Simulation summary

## Pt monomer at a close-packed step on W(110)
transition-state theory on PBEsol with r2SCAN+rVV10's prefactor results
remark: the same calculation in r2SCAN+rVV10 missed its lab check on barriers
hopping rate per path for step descent at 25 °C: 2.4 s⁻¹
hopping rate per path for step descent at 100 °C: 490 s⁻¹
hopping rate per path for step descent at 250 °C: 210000 s⁻¹
hopping rate per path for step descent at 400 °C: 5.9e+06 s⁻¹